Task: estimate the rVV10 result for a Se_{Te} center (5-fold site) in β-TeI (1 out of 12).
Answer: substitutional energy 0.12 eV

Q: What does DFT (r2SCAN) give for an As_{Se} center (site 4 of 8) in Cu4Ga3AlSe8 in P1 (1 out of 16)?
A: The substitutional energy is 1.25 eV.

Task: estimate the DFT (PBEsol) result for In substituting for Mo in TaMoN in P4/nmm (1 in 8).
Answer: substitutional energy 2.60 eV

Task: estimate the PET-MAD-S 1.6 (machine-learned potential) result for Pb substituting for Pt in fluorite-type PtSn2 in Fm-3m (1 in 8).
Answer: substitutional energy 2.98 eV

Q: What does AM05 give for a Sb_{As} center in Rh2Ni2AsP in P4mm (1 out of 4) (remark: doubtful: it includes the strain energy of another functional's geometry)?
A: The substitutional energy is 0.74 eV.

Q: What does DFT (LDA) give for an Al_{Ge} center (site 2 of 2) in Ge2Bi2Te5 in R3m (1 out of 8) (remark: doubtful: it includes the strain energy of another functional's geometry)?
A: The substitutional energy is -0.22 eV.

Task: estimate the r²SCAN+D4 result for a Sb_{Se} center in Th2N2Se in P-3m1 (1 out of 6) (remark: doubtful: it includes the strain energy of another functional's geometry).
Answer: substitutional energy 3.72 eV

Q: What does hybrid DFT (HSE06) give for a Sn_{Ga} center in Ba5InGa2 in Fmmm (1 out of 8)?
A: The substitutional energy is -1.02 eV.

Task: estimate the hybrid DFT (HSE06) result for a Cd_{Al} center in Rh6Al2B in Fm-3m (1 out of 8).
Answer: substitutional energy 2.28 eV

Q: What does DFT (r2SCAN) give for a Be_{Pd} center (site 2 of 2) in D022 TaPd3 in I4/mmm (1 out of 27)?
A: The substitutional energy is 0.98 eV.

Task: estimate the DFT (PBEsol) result for a Sb_{Si} center in SrNiSi2 in R-3m (1 out of 16).
Answer: substitutional energy 0.53 eV

Task: estimate the DFT (LDA) result for a Cl_{S} center in UPS in P4/nmm (1 out of 8).
Answer: substitutional energy 0.75 eV